{"compound": "cubic UNi2Sn(110) slab", "system": "slab thickness = 9.0 Å", "method": "PBEsol", "surface energy σ [J/m²]": 1.55}